DFT results

Q: What does PBE+D3(BJ) give for a two-dimensional (2D) nanosheet of CoO2 (double layer, interlayer rotation 180°, O at the Co top site)?
A: The computed band gap is 0.00 eV.

Q: What does revPBE give for monoclinic W6ReMo (P2/m) ((1,1) superlattice) (remark: doubtful: it includes the strain energy of another functional's geometry)?
A: The energy of formation is 0.05 eV per atom.